Calculated properties

| crystal | symmetry | case | functional | result |
|---|---|---|---|---|
| GaLi3 | Fm-3m | +1% strain along [111], no Poisson relaxation | DFT (PBE) | calculated electronic band gap 0.00 eV |
| Na4BrCl3 | Pm-3m | (001) plane strained biaxially by +4.5% | DFT (PBE) | ΔE vs. the undeformed cell 11.33 meV atom⁻¹; direction-averaged in-plane stress σip (positive for tension) 1.682 GPa |